Simulation summary

compound, space group, method, computed electronic band gap [eV]
Mg4SiGeO8, F-43m, RS-DDH, 7.41